| crystal | space group | method | net magnetic moment μ [μB per atom] |
|---|---|---|---|
| Li9Cr2F15 | Cm | PBE0 | 0.23 |